First-principles data

## 4H-silicon carbide, Oᵢ-Be_Si, most stable configuration of each charge state
HSE06 results
remark: its two charges lie on unlike sites or axes; not checked against measurements
thermodynamic transition level ε(0/-1) relative to the valence band maximum at a hydrostatic volumetric strain of -1.5%: 1.486 eV
thermodynamic transition level ε(0/-1) relative to the valence band maximum at a hydrostatic volumetric strain of +1.5%: 1.331 eV
(0/-1) charge transition level above the VBM at +2% biaxial strain in the (001) plane: 1.030 eV
(0/-1) charge transition level above the VBM at -1% strain under uniaxial stress along [100], most favorable defect orientation: 1.479 eV
(0/-1) charge transition level above the VBM at +1% strain under uniaxial stress along [100], most favorable defect orientation: 1.358 eV